{"formula": "Nb,N-codoped polar orthorhombic Hf0.5Zr0.5O2 (Pca2₁) with Nb on 6.25% of cation sites and N on 3.12% of anion sites", "case": "no applied stress, one SQS realization with cell contents Hf15Zr15Nb2O62N2", "xc": "DFT-HSE06", "remark": "not checked against measurements", "mean optical permittivity": 4.73}
{"formula": "gadolinium-doped Hf0.25Zr0.75O2 in the polar Pca2_1 phase, Gd on 12.5% of cation sites with compensating V_O on 3.12% of O sites", "case": "no applied stress, one SQS realization with cell contents Zr21Hf7Gd4O62", "xc": "DFT-HSE06", "remark": "not checked against measurements; the polar phase is strongly distorted; a more distorted form of the stress-free polar phase is lower", "mean optical permittivity": 4.49}
{"formula": "undoped tetragonal Hf0.5Zr0.5O2 (P42/nmc) with charge-uncompensated vacancies on 1.56% of O sites", "case": "no applied stress, one SQS realization with cell contents Hf16Zr16O63", "xc": "DFT-r2SCAN", "remark": "not checked against measurements", "mean optical permittivity": 5.09}
{"formula": "m-ZrO2 (P21/c) with Ce on 12.5% of cation sites, layered dopant ordering in contiguous cation planes normal to the polar-phase c axis", "case": "unstrained Zr28Ce4O64 supercell", "xc": "DFT-HSE06", "remark": "not checked against measurements", "mean optical permittivity": 4.62}
{"formula": "charge-compensated Pb-doped tetragonal ZrO2 (P42/nmc) with Pb on 6.25% of cation sites and vacancies on 3.12% of O sites", "case": "no applied stress, one SQS realization with cell contents Zr30Pb2O62", "xc": "r2SCAN+rVV10", "remark": "not checked against measurements", "mean optical permittivity": 5.19}
{"formula": "tetragonal (P42/nmc) Hf0.5Zr0.5O2 with Ca on 6.25% of the cation sites and compensating vacancies on 3.12% of the O sites", "case": "clamped to the polar phase's (111) plane at +2% biaxial strain, in its own lowest orientation, one quasi-random Hf15Zr15Ca2O62 cell", "xc": "DFT-PBEsol", "remark": "not checked against measurements; the tetragonal cell is distorted, and is tetragonal only on average", "mean optical permittivity": 5.18}
{"formula": "(Al,Ti):Hf0.5Zr0.5O2, tetragonal P42/nmc, 12.5% Al plus 6.25% Ti cation-site substitution with compensating vacancies on 3.12% of O sites", "case": "no applied stress, one SQS realization with cell contents Hf13Zr13Al4Ti2O62", "xc": "r2SCAN+rVV10", "remark": "not checked against measurements; the tetragonal cell is distorted, and is tetragonal only on average", "mean optical permittivity": 4.70}
{"formula": "Ti-doped monoclinic ZrO2 (P21/c) with 37.5% of cation sites substituted", "case": "no applied stress, one SQS realization with cell contents Zr20Ti12O64", "xc": "DFT-r2SCAN", "remark": "not checked against measurements", "mean optical permittivity": 5.42}
{"formula": "charge-compensated Y-doped tetragonal HfO2 (P42/nmc) with Y on 6.25% of cation sites and vacancies on 1.56% of O sites", "case": "no applied stress, one SQS realization with cell contents Hf30Y2O63", "xc": "DFT-r2SCAN", "remark": "not checked against measurements; the tetragonal cell is distorted, and is tetragonal only on average", "mean optical permittivity": 4.66}
{"formula": "charge-compensated Gd-doped tetragonal ZrO2 (P42/nmc) with Gd on 12.5% of cation sites and vacancies on 3.12% of O sites", "case": "lattice-matched to the polar phase's (001) plane under 0% biaxial strain, own minimum-energy orientation, cation disorder from a single Zr28Gd4O62 SQS", "xc": "DFT (LDA)", "remark": "not checked against measurements", "mean optical permittivity": 5.40}
{"formula": "charge-compensated Sm-doped tetragonal ZrO2 (P42/nmc) with Sm on 12.5% of cation sites and vacancies on 3.12% of O sites", "case": "no applied stress, one SQS realization with cell contents Zr28Sm4O62", "xc": "DFT-PBEsol", "remark": "not checked against measurements; the tetragonal cell is distorted, and is tetragonal only on average; the cell is held, and may deform if free", "mean optical permittivity": 5.42}
{"formula": "Al-W co-doped m-Hf0.5Zr0.5O2 (P21/c), 6.25 cat% Al and 3.12 cat% W", "case": "no applied stress, one SQS realization with cell contents Zr15Hf14Al2WO64", "xc": "DFT (LDA)", "remark": "not checked against measurements", "mean optical permittivity": 5.16}
{"formula": "HfO2 in the tetragonal P42/nmc phase with 25% zirconium substitution on the cation sublattice", "case": "no applied stress, one SQS realization with cell contents Hf24Zr8O64", "xc": "DFT-r2SCAN", "remark": "not checked against measurements", "mean optical permittivity": 4.82}
{"formula": "Ni-doped monoclinic HfO2 (P21/c) with Ni on 9.38% of cation sites and charge-compensating vacancies on 4.69% of O sites", "case": "no applied stress, one SQS realization with cell contents Hf29Ni3O61", "xc": "DFT-r2SCAN", "remark": "not checked against measurements; an electronic state is unsure", "mean optical permittivity": 4.49}
{"formula": "cerium-doped tetragonal HfO2 (P42/nmc) at 6.25% cation substitution, dopants stacked in consecutive adjacent cation planes normal to the polar structure's b axis", "case": "unstrained Hf30Ce2O64 supercell", "xc": "DFT-PBEsol", "remark": "not checked against measurements", "mean optical permittivity": 5.36}
{"formula": "boron-doped Hf0.5Zr0.5O2 in the polar Pca2_1 phase, B on 6.25% of cation sites with compensating V_O on 1.56% of O sites", "case": "no applied stress, one SQS realization with cell contents Hf15Zr15B2O63", "xc": "DFT-HSE06", "remark": "not checked against measurements", "mean optical permittivity": 4.39}
{"formula": "HfO2 in the tetragonal P42/nmc phase with 6.25% carbon substitution on the cation sublattice", "case": "no applied stress, one SQS realization with cell contents Hf30C2O64", "xc": "DFT (LDA)", "remark": "not checked against measurements; the tetragonal cell is distorted, and is tetragonal only on average; the cell is held, and may deform if free", "mean optical permittivity": 5.03}
{"formula": "Hf0.5Zr0.5O2 in the tetragonal P42/nmc phase with 6.25% silicon substitution on the cation sublattice", "case": "lattice-matched to the polar phase's (111) plane under -1% biaxial strain, own minimum-energy orientation, cation disorder from a single Hf15Zr15Si2O64 SQS", "xc": "DFT-r2SCAN", "remark": "not checked against measurements; the tetragonal cell is distorted, and is tetragonal only on average", "mean optical permittivity": 4.76}
{"formula": "yttrium and niobium co-doped tetragonal-phase Hf0.5Zr0.5O2 (P42/nmc), at 12.5% and 12.5% of cation sites, respectively", "case": "no applied stress, one SQS realization with cell contents Hf12Zr12Y4Nb4O64", "xc": "DFT-r2SCAN", "remark": "not checked against measurements", "mean optical permittivity": 4.92}
{"formula": "monoclinic (P21/c) HfO2 with Al on 12.5% and Ti on 6.25% of cation sites and compensating vacancies on 3.12% of O sites", "case": "no applied stress, one SQS realization with cell contents Hf26Al4Ti2O62", "xc": "r2SCAN+rVV10", "remark": "not checked against measurements", "mean optical permittivity": 4.49}
{"formula": "tetragonal (P42/nmc) Hf0.5Zr0.5O2 with Nd on 12.5% of the cation sites and compensating vacancies on 3.12% of the O sites", "case": "stress-free, one quasi-random Hf14Zr14Nd4O62 cell", "xc": "DFT (LDA)", "remark": "not checked against measurements", "mean optical permittivity": 5.29}
{"formula": "monoclinic (P21/c) ZrO2 with Ni on 6.25% of the cation sites and compensating vacancies on 3.12% of the O sites", "case": "stress-free, one quasi-random Zr30Ni2O62 cell", "xc": "DFT-PBEsol", "remark": "not checked against measurements", "mean optical permittivity": 5.35}
{"formula": "Hf0.5Zr0.5O2 in the tetragonal P42/nmc phase with 6.25% titanium substitution on the cation sublattice", "case": "lattice-matched to the polar phase's (001) plane under -3% biaxial strain, own minimum-energy orientation, cation disorder from a single Hf15Zr15Ti2O64 SQS", "xc": "DFT-PBEsol", "remark": "not checked against measurements; the tetragonal cell is distorted, and is tetragonal only on average", "mean optical permittivity": 5.41}
{"formula": "Ti-doped monoclinic ZrO2 (P21/c) with 6.25% of cation sites substituted", "case": "no applied stress, one SQS realization with cell contents Zr30Ti2O64", "xc": "DFT-PBEsol", "remark": "not checked against measurements", "mean optical permittivity": 5.42}
{"formula": "tetragonal (P42/nmc) ZrO2 with Ba on 3.12% of the cation sites and compensating vacancies on 1.56% of the O sites", "case": "clamped to the polar phase's (001) plane at -3% biaxial strain, in its own lowest orientation, one quasi-random Zr31BaO63 cell", "xc": "r2SCAN+rVV10", "remark": "not checked against measurements", "mean optical permittivity": 5.05}
{"formula": "polar orthorhombic (Pca21) HfO2 with Er on 6.25% of the cation sites and compensating vacancies on 1.56% of the O sites", "case": "stress-free, one quasi-random Hf30Er2O63 cell", "xc": "DFT (LDA)", "remark": "not checked against measurements", "mean optical permittivity": 5.09}
{"formula": "tetragonal (P42/nmc) ZrO2 with Cd on 3.12% of the cation sites and compensating vacancies on 1.56% of the O sites", "case": "stress-free, one quasi-random Zr31CdO63 cell", "xc": "DFT-HSE06", "remark": "not checked against measurements", "mean optical permittivity": 4.70}
{"formula": "charge-compensated Sr-doped tetragonal ZrO2 (P42/nmc) with Sr on 3.12% of cation sites and vacancies on 1.56% of O sites", "case": "no applied stress, one SQS realization with cell contents Zr31SrO63", "xc": "DFT-r2SCAN", "remark": "not checked against measurements", "mean optical permittivity": 5.01}
{"formula": "polar orthorhombic (Pca21) Hf0.5Zr0.5O2 with Al on 3.12% of the cation sites and F on 1.56% of the anion sites", "case": "stress-free, one quasi-random Zr16Hf15AlO63F cell", "xc": "DFT-r2SCAN", "remark": "not checked against measurements", "mean optical permittivity": 4.80}
{"formula": "polar orthorhombic (Pca21) Hf0.5Zr0.5O2 with Lu on 18.8% of the cation sites and compensating vacancies on 4.69% of the O sites", "case": "stress-free, one quasi-random Hf13Zr13Lu6O61 cell", "xc": "DFT-HSE06", "remark": "not checked against measurements; the polar phase is strongly distorted", "mean optical permittivity": 4.35}
{"formula": "polar orthorhombic (space group No. 29) HfO2 co-substituted with Y (6.25% of cation sites) and Gd (6.25% of cation sites) plus compensating O-site vacancies (3.12% of O sites)", "case": "no applied stress, one SQS realization with cell contents Hf28Y2Gd2O62", "xc": "DFT-r2SCAN", "remark": "not checked against measurements", "mean optical permittivity": 4.58}
{"formula": "charge-compensated Be-doped tetragonal HfO2 (P42/nmc) with Be on 3.12% of cation sites and vacancies on 1.56% of O sites", "case": "no applied stress, one SQS realization with cell contents Hf31BeO63", "xc": "DFT-HSE06", "remark": "not checked against measurements; the tetragonal cell is distorted, and is tetragonal only on average; the cell is held, and may deform if free", "mean optical permittivity": 4.36}